Computed values

| formula | space group | case | method | result |
|---|---|---|---|---|
| GaHfSc$_2$ | - | (110) film, thickness t ≈ 9 Å (ordered-cell indices), In substitution at the outermost Ga sites | vdW-DF3-opt2 | work function Φ 4.11 eV |
| InAl3As2P2 | Pmm2 | - | GFN1-xTB (tight binding) | K$_0$ 67 GPa |
| monoclinic GeSi$_5$Sn$_6$ | Pm, no. 6 | Sb dopant on a Sn site (Sb$_{\mathrm{Sn}}$) (site 3 of 6), 1 out of 12 | r²SCAN | ΔE$_{sub}$ 0.37 eV |
| cubic MnV$_3$ (110) surface | Fm-3m, no. 225 | 8.2 Å thin film | BLYP | density of states N(E) averaged over approximately E$_F$ ± 0.2 eV 1.126 states/eV per atom |